Experiment gives unstrained CdSnO3 (perovskite) a band gap of 3.0 eV. Within HSE06@PBE, CdSnO₃ (cadmium metastannate) in C2/m, No. 12 (under biaxial strain of +2% in the (010) plane, other dimensions fixed) is found to have a calculated band gap of 1.84 eV.